Compound	Symmetry	Case	Theory	Remark	Result
baddeleyite-type hafnium oxide	-	Li substitutional on Hf, net spin moment: 0 μB for charge -1, 1 μB for charge -2, metastable defect configuration for charge -2	HSE	one charge is never the lowest (negative U); one vibration describes it poorly; such values missed their lab check	ħΩ (charge -1, -1/-2 configuration coordinate) 94 meV; electron–phonon coupling strength (Huang–Rhys factor) in charge state -2, from the geometry of charge state -1 110; ħΩ (charge -2, -1/-2 configuration coordinate) 35 meV
α-quartz SiO2	P3221	vacancy of O next to a vacancy of Si, net spin 0 μB at charge +2 and 1 μB at charge +1, in a metastable form at charge +2	HISS	a lower electronic state was found; it has rearranged away from the named sites; one charge is never the lowest (negative U); an unsure charge correction; one vibration describes it poorly; such values missed their lab check	ħΩ (charge +2, +2/+1 configuration coordinate) 49 meV; electron–phonon coupling strength (Huang–Rhys factor) in charge state +1, from the geometry of charge state +2 100; ħΩ (charge +1, +2/+1 configuration coordinate) 37 meV
wurtzite GaN	P63mc	Ca on Ga's site next to interstitial H, net spin 1 μB at charge +1 and 0 μB at charge 0	DD-r2SCAN	such values missed their lab check	ħΩ (charge +1, +1/0 configuration coordinate) 32 meV; energy released on relaxing charge state 0 from the equilibrium geometry of charge state +1 to its own 0.68 eV; electron–phonon coupling strength (Huang–Rhys factor) in charge state 0, from the geometry of charge state +1 17; ħΩ (charge 0, +1/0 configuration coordinate) 35 meV; full width at half maximum of the emission band at 0 K for electron capture at charge +1 0.42 eV
corundum (alumina)	-	Ca substitutional on Al, N↑ − N↓ equivalent to 1 μB at q = 0 and 0 μB at q = -1	r²SCAN	such values missed their lab check	ħΩ (charge 0, 0/-1 configuration coordinate) 38 meV; energy released on relaxing charge state -1 from the equilibrium geometry of charge state 0 to its own 0.92 eV; electron–phonon coupling strength (Huang–Rhys factor) in charge state -1, from the geometry of charge state 0 12; ħΩ (charge -1, 0/-1 configuration coordinate) 64 meV; full width at half maximum of the emission band at 0 K for electron capture at charge 0 0.73 eV